Simulation summary

[DFT (LDA)] triclinic CaGe₂O₅, rhenium replacing calcium (Re_Ca), 1 in 4: total spin magnetic moment of the cell = 3.074 Bohr magnetons, highest spin moment of any atom = 2.554 Bohr magnetons
[r2SCAN+rVV10] Cl₅Cs₂Ni [I4mm, tetragonal], neutral cesium vacancy (V_Cs), 32-atom cell: total spin magnetic moment of the cell = 3.004 Bohr magnetons, highest spin moment of any atom = 0.792 Bohr magnetons